Task: estimate the PBEsol + non-self-consistent spin-orbit coupling on rescaled r2SCAN geometries result for Au (Fm-3m) (remark: not checked against measurements).
Answer: area-normalised bulk conductance in the ballistic limit ([111] direction, 300 K) 0.855 ×10¹⁵ S/m²

Q: What does RPBE on rescaled r2SCAN geometries give for Nb1 Si2 (P6222) (remark: not checked against measurements)?
A: The area-normalised bulk conductance in the ballistic limit ([11-20] direction, 300 K) is 0.354 ×10¹⁵ S/m².